First-principles data

crystal & space group & case & functional & result \\
\hline
Cd2ZnTe3 & Cc & I substituting for Te (site 2 of 3), 1 in 18 & DFT-r2SCAN & lattice constant a 7.914 Å; lattice constant b 13.67 Å; lattice constant c 7.835 Å; mean distance from the doped site to its 4 nearest neighbours 3.034 Å; change in volume per atom 1.564 % \\
CaYCuSTe2 & Cmcm & Bi substituting for Ca, 1 in 6 & DFT-r2SCAN & lattice constant a 4.145 Å; lattice constant b 14.03 Å; lattice constant c 10.46 Å; mean distance from the doped site to its 2 nearest neighbours 2.884 Å; change in volume per atom 0.481 % \\
Hf2FePtSb2 & I-42d & - & DFT-PBEsol & lattice constant a 6.190 Å; lattice constant c 12.24 Å; density 12.06 g/cm³; mean distance to the nearest neighbour 2.629 Å; shortest distance between two atoms 2.599 Å \\
O$_{3}$SZn$_{4}$ & I$\bar{4}$2m & - & DFT-r2SCAN & lattice constant a 4.790 Å; lattice constant c 9.394 Å \\
C$_{4}$Si$_{3}$Ti & P3m1 & point defect P$_\text{C}$ (site 4 of 8), 12.5% P & DFT-r2SCAN & lattice constant a 3.176 Å; lattice constant c 21.57 Å; mean distance from the doped site to its 4 nearest neighbours 2.212 Å; change in volume per atom 7.198 % \\
Y2Au3Zn4Al & C222 & Cu substituting for Au (8-fold site), 1 in 9 & DFT-r2SCAN & lattice constant a 5.628 Å; lattice constant b 5.648 Å; lattice constant c 11.74 Å; mean distance from the doped site to its 8 nearest neighbours 2.641 Å; change in volume per atom -0.981 % \\
alpha-Ge$_{3}$N$_{4}$ & - & point defect Nb$_\text{Ge}$ (site 2 of 2), 1 in 12 & DFT-r2SCAN & lattice constant a 8.319 Å; lattice constant c 5.976 Å; mean distance from the doped site to its 4 nearest neighbours 1.976 Å; change in volume per atom 2.915 % \\
Al$_{4}$CoIr$_{2}$La & R$\bar{3}$m & point defect Fe$_\text{Ir}$, 1 in 8 & DFT-r2SCAN & lattice constant a 4.156 Å; lattice constant c 26.95 Å; mean distance from the doped site to its 7 nearest neighbours 2.457 Å; change in volume per atom -0.746 % \\